Computed values

According to transition-state theory on r²SCAN+rVV10, the reaction O-Sb(NMe2)2* + H2O + H2O → O-Sb(NMe2)(OH)* + HNMe2 + H2O (co-reactant's ligand exchange; following O-H* + Sb(NMe2)3 → O-Sb(NMe2)2* + HNMe2; the grafted Sb is bonded to one O of the surface) on silanol-terminated SiO2(101) in the α-cristobalite structure, α_OH = 4.9 OH/nm² (single silanols only) (surface cell area 1.63 nm²) (remark: this method missed its lab check on barriers; the products lie above the transition state) has a log10[k(100 °C)/s⁻¹], starting from the adsorbed state of 7.8, a log10[k(200 °C)/s⁻¹], starting from the adsorbed state of 8.6, a log10[k(300 °C)/s⁻¹], starting from the adsorbed state of 9.1 and a log10[k(400 °C)/s⁻¹], starting from the adsorbed state of 9.4.